| compound | space group | case | functional | remark | result |
|---|---|---|---|---|---|
| alpha-PbF2 | Pnma | (001) surface, 15.7 Å film | PBE | - | IP 6.5 eV |
| HfSn3O8 | Pmmm | V substituting for Sn (site 2 of 3), 1 in 6 | PBE | doubtful: it includes the strain energy of another functional's geometry | energy of substitution -2.0 eV |
| ullmannite-type PdSbS | P213 | (001) surface, 9.4 Å film | r2SCAN+rVV10 | - | vacuum work function 4.9 eV |
| AlPb(100) | C2/m | 5.3 Å thick | BLYP | - | vacuum work function 3.2 eV |
| TaP(110) | I41md | 5.9 Å thick | PET-OMAD-S (machine-learned potential) | - | γ_surf 2.6 J/m^2 |
| orthorhombic RuB2(100) | - | 4.3 Å thick | PBEsol | doubtful | DOS within ~0.2 eV of EF 0.461 states/eV per atom |
| In3GaP4 | P-43m | Pb substituting for Ga, 1 in 4 | r2SCAN | - | unit-cell parameter a 5.847 Å; average distance from the dopant site to its 4 nearest neighbors 2.714 Å; ΔV/V (per-atom volumes) 2.981 % |
| CdZn3S3Se | Cm | Cl-for-Se substitution, biaxially strained by +1.6% in the ordered crystal's own (001) plane, 1 out of 4 | vdW-DF-cx | doubtful: it includes the strain energy of another functional's geometry | energy of substitution 1.0 eV |
| PdTaNbSe6 | Cm | freestanding sheet, 1-layer-thick film | rVV10 | - | DOS within ~0.2 eV of EF 0.182 states/eV per atom |
| L10 PtFe(110) | - | 9.5 Å thick | PBEsol | - | ⟨dNN⟩ 2.623 Å; film thickness measured between the outermost atomic centers 7.539 Å; minimum interatomic distance 2.610 Å |
| CsTl3Pb4Br12 | Pm | - | PBE | - | D_calc 5.512 g cm⁻³; ⟨dNN⟩ 3.080 Å; unit-cell parameter a 10.22 Å; unit-cell parameter b 4.557 Å; lattice parameter c 16.39 Å; lattice parameter β (conventional cell) 90.87 deg |
| In2GaAs3 | Cc | (010) surface, 12.6 Å film | PBEsol | - | γ_surf 0.6 J/m^2 |